Computed values

Rb5In4I9 in P4/mmm | r2SCAN+rVV10 | total magnetic moment per atom: 0.00 μB/atom
Ba2CaZrH2O4 in P4/mbm | HSEsol | total magnetic moment per atom: 0.00 μB/atom
W9PbAs2 in P4/mmm | r2SCAN meta-GGA | total magnetic moment per atom: 0.00 μB/atom
ZrSiN in P4/nmm | r2SCAN meta-GGA | total magnetic moment per atom: 0.00 μB/atom
BiIn2O2F5 in Pnma | r2SCAN+rVV10 | total magnetic moment per atom: 0.00 μB/atom
Li5Ba6Cu5CdGe4Si2S24 in P1 | r2SCAN meta-GGA | total magnetic moment per atom: 0.00 μB/atom
PrPtSb in P-6m2 | r2SCAN meta-GGA (remark: 4f moments left out) | total magnetic moment per atom: 0.00 μB/atom
Fe5Ga3C in P63/mcm | r2SCAN meta-GGA | total magnetic moment per atom: 0.00 μB/atom
Cs5AuSe2 in I4/mcm | r2SCAN+rVV10 | total magnetic moment per atom: 0.00 μB/atom
KWO3 in Pm-3m | r2SCAN+U | total magnetic moment per atom: 0.00 μB/atom
Hf5NiSb3 in P63/mcm | r2SCAN meta-GGA | total magnetic moment per atom: 0.00 μB/atom
Na3Ga4Nb3N10 in P3m1 | r2SCAN meta-GGA | total magnetic moment per atom: 0.00 μB/atom
Pd2Te3 in R-3 | r2SCAN meta-GGA | total magnetic moment per atom: 0.00 μB/atom
Cs3K2Sr2Ta2O8F3 in C2/m | PBE0 | total magnetic moment per atom: 0.00 μB/atom
Cd2PCl in Pna21 | r2SCAN+rVV10 | total magnetic moment per atom: 0.00 μB/atom
Mg5Ti2Nb2C3O6 in P-3m1 | r2SCANh | total magnetic moment per atom: 0.00 μB/atom
LiRuGaSn in F-43m | r2SCAN meta-GGA | total magnetic moment per atom: 0.00 μB/atom
LaTa2W2O11ClF in P21/m | r2SCAN+D4 (remark: the magnetic order is undecided) | total magnetic moment per atom: 0.03 μB/atom
LaPd5Hg2 in I4/mmm | r2SCAN meta-GGA | total magnetic moment per atom: 0.00 μB/atom
CoVO4 in P-1 | r2SCAN+U | total magnetic moment per atom: 0.00 μB/atom
Ni21Ga7B in R-3 | r2SCAN meta-GGA | total magnetic moment per atom: 0.14 μB/atom
MnO in P63/mmc | r2SCAN+U | total magnetic moment per atom: 0.00 μB/atom
NiPdGe in P4/nmm | r2SCAN meta-GGA | total magnetic moment per atom: 0.00 μB/atom
Ba2CuWO6 in I4/mmm | r2SCAN meta-GGA | total magnetic moment per atom: 0.00 μB/atom